Computed values

1. wurtzite AlN (space group P63mc), Ge on Al's site next to Zr on Al's site, charge +1, spin 1/2, about Cs symmetry: r2SCAN on HSE06 geometries (remark: this charge is never the stable one) net spin on all the Al atoms 0.15 electrons, net spin on all the Ge atoms 0.03 electrons, net spin on all the N atoms 0.24 electrons, net spin on all the Zr atoms 0.58 electrons
2. aqueous cleavage of the Ge-O bond of GeH(SiH3)2-OH (a cluster model of SiGe) by OH⁻, with 3 extra explicit water molecules and 1 M etchant, via an associative route: PBE0-D3(BJ)/SMD//B3LYP-D4 (remark: this method missed its lab check; the change with temperature is unreliable) log10 of the Eyring rate per bond in s⁻¹ (80 °C, 1 mol/L of etchant) 5.2
3. IrAl (space group Pm-3m), Ag migration by the vacancy mechanism, on Ir's site, paired with a vacancy of Ir: r2SCAN meta-GGA Bader charge of Ag (in the lowest state) -0.90 e, magnetic moment of Ag (in the lowest state) 0 μB, relaxation volume (in the lowest state) -1.2 Å³, shortest Ag-Al distance (in the lowest state) 2.61 Å, shortest Ag-Ir distance (in the lowest state) 2.99 Å
4. Co(iPr-amd)2 adsorbed on Si-terminated CoSi2(111) precovered with 0.7 iPr-amd per nm², 1.49 nm² cell, iPr-amd: N,N'-diisopropylacetamidinate: r2SCAN+rVV10//rev-vdW-DF2 (remark: the same calculation in rev-vdW-DF2 missed its lab check on clean surfaces; may be bound too weakly, as this method favours another spin; it binds differently on the clean surface) change in adsorption energy from the clean surface (positive if weaker) 1.13 eV
5. Ge(100)-p(2×2) (clean, buckled dimers), C atom (bonded to 2 H, C and Al; one of 3 alike) of intact adsorbed AlEt3, at a coverage of 0.78/nm²: HSE06 ΔSCF on r2SCAN+rVV10 geometries (remark: not checked against measurements; at best metastable, as a reacted form is lower) core-level C 1s binding-energy shift (relative to C bonded to 2 H, C and Al in gaseous AlEt3) -1.74 eV
6. AsGa, titanium interstitial, charge state +1, 3 unpaired electrons, free-carrier scattering neglected, defect concentration 1 × 10²⁰ cm⁻³: PBEsol (partly with r2SCAN force constants) + T-matrix and Boltzmann transport (remark: the same calculation in r2SCAN missed its lab check on dopants that give free carriers; the defect's scattering is probably a little low; leaves out scattering by the defect's spin or reorientation) lattice thermal conductivity at 300 K (free paths limited by boundaries to 20 nm) 4.61 W/(m K), lattice thermal conductivity at 300 K (free paths limited by boundaries to 100 nm) 8.92 W/(m K), lattice thermal conductivity at 300 K (free paths limited by boundaries to 1000 nm) 16.4 W/(m K)
7. substitutionally doped 2H-MoTe2 (P63/mmc, I on Te, site fraction 6.25%, N_I = 1.6×10²¹ cm⁻³), bulk, neutral dopants in a periodic supercell, pristine r2SCAN+rVV10 lattice constants, 3m site symmetry, SOC neglected: TASK on r2SCAN+rVV10 geometries (remark: not checked against measurements; another form is close in energy, and other methods may prefer it; its carriers are neither clearly free nor bound) calculated mean energy of the impurity band in the gap (above the valence band edge) 0.85 eV, calculated bottom of the impurity band in the gap (above the valence band edge) 0.53 eV, calculated top of the impurity band in the gap (above the valence band edge) 1.35 eV, filling of the impurity band in the gap 47 %, share on I of the impurity band in the gap 3 %, share on I's neighbors of the impurity band in the gap 66 %
8. CNb (space group Fm-3m, no. 225), beryllium diffusion by exchange with a vacancy, substituting for C, as a complex with a vacant C site: r2SCAN meta-GGA (remark: not checked against measurements; sensitive to the numerical settings; activation energies built on it missed their lab check) migration barrier (in all three dimensions) 2.37 eV, top of the highest hop in which the guest moves (above the lowest guest-vacancy pair) 2.23 eV
9. low quartz (O2Si), pair made of phosphorus on the silicon site and gallium on the silicon site, charge +1, spin 1/2, about C1 symmetry, nucleus: O with 1 Si at 1.60 Å and 1 Ga at 1.75 Å, 2.92 Å from the atom with the most spin: HSE06 hybrid DFT (remark: HSE06, which gave the structure, may spread the hole too far) principal ¹⁷O hyperfine value (smallest in size) 9.73 MHz, principal ¹⁷O hyperfine value (middle in size) 9.98 MHz, principal ¹⁷O hyperfine value (largest in size) -23.5 MHz, core-polarization part of the isotropic ¹⁷O hyperfine coupling 9.22 MHz
10. a Si dangling bond (backed by three Si) near the interface of SiO2 on Si0.75Ge0.25(001) strained to Si, 0.8 Å into the Si0.75Ge0.25 from interface 2, total charge 0, reaction: Si• + HF → Si-F + H: HISS (remark: one path at one site in one model; not checked against measurements) reaction energy from separated reactants to separated products 0.34 eV
11. vapor-phase HF addition to WO2Cl2 producing WO(OH)Cl2F: PBE0-D3(BJ)//ωB97X-D3(BJ) (remark: not checked against measurements; part of the path wasn't followed, so the barrier may be higher) activation enthalpy at 298 K (from separated reactants, singlet path) 23.5 kJ/mol
12. elementary step SiH2Cl2* → SiHCl2* + H* on the Si termination of tetragonal WSi2(112) at 8.0 nm⁻² Cl precoverage, in-plane cell area 1.24 nm²: RPBE//rev-vdW-DF2 (remark: the surface itself rearranges; the layer rearranges into a lower form than its reference; the layer has a lower arrangement that the search missed; counts from the reactant's rearranged layer; the top may be too high, as its layer is in a higher form than the reactant's; may include a further rebuilding of the surface; the reactant is unbound in this method, so this means little) activation barrier from the adsorbed reactant 3.03 eV